Computed values

1. NaCl-type InSb, under uniaxial strain of +1% in the [111] direction, other dimensions fixed: r²SCAN (remark: doubtful: the k-mesh, or the interpolation on it, may be too coarse) D(E) averaged from about 0.2 eV below to about 0.2 eV above EF 0.615 states/eV per atom, Fermi-surface average of vF 9.697 10⁵ m/s
2. ordered PtS0.5Se1.5, atomically thin sheet, biaxial strain ε∥ = -2%: GFN1-xTB (tight binding) strain-induced change in total energy 6.877 meV atom⁻¹, average in-plane stress (tensile positive) -1.441 N/m
3. V6O7F5 [C2]: r²SCAN D(E) averaged from about 0.4 eV below to about 0.4 eV above EF 0.285 states/eV per atom, spin polarisation in the vicinity of the Fermi level 100 %, largest atomic spin magnetic moment 1.569 μB
4. Cd3PbS3Se [P3m1]: PET-MAD-S 1.6 (machine-learned potential) lowest zone-centre optic mode frequency (negative when imaginary) -32.07 cm-1